Simulation summary

PBEsol predicts that a (101)-oriented film of Ca₃W₂N₆ (approximately 8 Å thick, indexed in the unit cell of the ordered structure) has an IP of 4.38 eV. HSE06 predicts that the (11-20) surface of YScCTe (P63mc) (7.3 Å film) (remark: doubtful: this k-mesh is coarse for a metal) has an IP of 5.15 eV. PBEsol gives a GaAlNP(110) slab (Pmc2₁) (6.1 Å thin film) an IP of 5.69 eV. PBEsol+D3 gives a free-standing 2D crystal of CuBiSeTe an IP of 4.94 eV.